First-principles data

MACE-MPA-0 (machine-learned potential) run on Ga4WMoSb2O16 (Immm) finished: shear modulus (VRH average) = 93.28 GPa, polycrystalline Young's modulus (Hill) = 239.6 GPa, frequency of the highest optical mode at Γ in the computed cell = 746.0 1/cm, ΔH_mix relative to MoGa2SbO8 (Cmmm) and WGa2SbO8 (Cmmm) = -2.792 meV per atom, νH = 0.284, polycrystalline P-wave velocity = 6.897 km s⁻¹